Calculated properties

With PBEsol on HSE06 geometries, we obtain for the hydrogen-hydrogen pair (H<sub>i</sub>–H<sub>i</sub>) in θ-Al<sub>2</sub>O<sub>3</sub> (charge +1, spin 1/2, about C1 symmetry, nucleus: H with 1 O at 1.55 Å, part of the defect and with the most spin) (remark: this charge is never the stable one) a ¹H isotropic hyperfine coupling constant of 878 MHz, a ¹H anisotropic hyperfine constant b (A∥ = a + 2b) of 7.50 MHz and a N↑ − N↓ in the atom's Voronoi cell of 0.508 electrons.
With HSE06 hybrid DFT, we obtain for the hydrogen-boron pair (H<sub>i</sub>–B<sub>In</sub>) in cubic InP (F-43m) (charge 0, spin 1/2, about C3v symmetry, nucleus: H with 1 B at 1.27 Å, part of the defect, 1.94 Å from the atom with the most spin) (remark: this charge is never the stable one) a ¹H isotropic hyperfine coupling constant of 53.9 MHz, a ¹H anisotropic hyperfine constant b (A∥ = a + 2b) of 23.9 MHz, a N↑ − N↓ in the atom's Voronoi cell of 0.124 electrons, a spin-up minus spin-down s occupation in the atom's PAW sphere of 0.015 electrons and a spin-up minus spin-down p occupation in the atom's PAW sphere of 0.012 electrons.
With r²SCAN on HSE06 geometries, we obtain for the hydrogen-tungsten pair (H<sub>i</sub>–W<sub>Hf</sub>) in ordered Hf<sub>0.5</sub>Zr<sub>0.5</sub>O<sub>2</sub> (Pc) (polar orthorhombic phase, Hf and Zr in alternate (001) planes, charge -1, spin 1, about C1 symmetry, nucleus: H with 1 W at 1.70 Å and 1 Zr at 2.03 Å, part of the defect, 1.7 Å from the atom with the most spin) a ¹H isotropic hyperfine coupling constant of -31.8 MHz, a ¹H anisotropic hyperfine constant b (A∥ = a + 2b) of 9.64 MHz and a N↑ − N↓ in the atom's Voronoi cell of 0.075 electrons.
Calculations on the hydrogen-yttrium pair (H<sub>i</sub>–Y<sub>Hf</sub>) in baddeleyite-type HfO<sub>2</sub> (charge -1, spin 1/2, about C1 symmetry, nucleus: H with 1 O at 0.98 Å, 1 Hf at 2.33 Å and 1 Y at 2.73 Å, part of the defect, 2.33 Å from the atom with the most spin) with DD-PBE0 on HSE06 geometries (remark: this charge is never the stable one) yield a ¹H isotropic hyperfine coupling constant of 8.36 MHz, a ¹H anisotropic hyperfine constant b (A∥ = a + 2b) of 2.10 MHz and a N↑ − N↓ in the atom's Voronoi cell of 0.012 electrons.
With PBEsol on HSE06 geometries, we obtain for the hydrogen-yttrium pair (H<sub>i</sub>–Y<sub>Ti</sub>) in anatase TiO<sub>2</sub> (I4<sub>1</sub>/amd) (charge +1, spin 1/2, about Cs symmetry, nucleus: H with 1 O at 0.97 Å, part of the defect, 4.98 Å from the atom with the most spin) (remark: a lower, rearranged state exists) a ¹H isotropic hyperfine coupling constant of -0.03 MHz, a ¹H anisotropic hyperfine constant b (A∥ = a + 2b) of 0.49 MHz and a N↑ − N↓ in the atom's Voronoi cell of 0.000 electrons.
Calculations on the hydrogen-fluorine pair (H<sub>i</sub>–F<sub>O</sub>) in rock salt MgO (charge +1, spin 1/2, about C3v symmetry, nucleus: H with 4 Mg at 1.89 to 2.00 Å, 3 O at 1.92 to 1.93 Å and 1 F at 1.98 Å, part of the defect and with the most spin) with HSE06 hybrid DFT (remark: this charge is never the stable one) yield a ¹H isotropic hyperfine coupling constant of 1140 MHz, a ¹H anisotropic hyperfine constant b (A∥ = a + 2b) of 0.74 MHz, a N↑ − N↓ in the atom's Voronoi cell of 0.510 electrons, a spin-up minus spin-down s occupation in the atom's PAW sphere of 0.294 electrons and a spin-up minus spin-down p occupation in the atom's PAW sphere of 0.001 electrons.
With HSE06 hybrid DFT, we obtain for the hydrogen-lanthanum pair (H<sub>i</sub>–La<sub>Zr</sub>) in ZrSiO<sub>4</sub> (I4<sub>1</sub>/amd) (charge +1, spin 1/2, about C1 symmetry, nucleus: H with 1 O at 0.99 Å, part of the defect, 5.44 Å from the atom with the most spin) (remark: this charge is never the stable one) a ¹H isotropic hyperfine coupling constant of -0.03 MHz, a ¹H anisotropic hyperfine constant b (A∥ = a + 2b) of 0.46 MHz and a N↑ − N↓ in the atom's Voronoi cell of 0.000 electrons.
With DD-PBE0 on HSE06 geometries, we obtain for the hydrogen-hydrogen pair (H<sub>i</sub>–H<sub>i</sub>) in C-type Y<sub>2</sub>O<sub>3</sub> (charge -1, spin 1/2, about C3 symmetry, nucleus: H with 4 Y at 2.31 Å and 6 O at 2.54 to 2.59 Å, part of the defect, 4.17 Å from the atom with the most spin) (remark: this charge is never the stable one) a ¹H isotropic hyperfine coupling constant of 0.53 MHz, a ¹H anisotropic hyperfine constant b (A∥ = a + 2b) of 0.86 MHz and a N↑ − N↓ in the atom's Voronoi cell of 0.000 electrons.